First-principles data

Calculations on B2NP (Pmm2, #25) (at 0.5 GPa) with rev-vdW-DF2 yield a theoretical E_g^dir of 1.542 eV.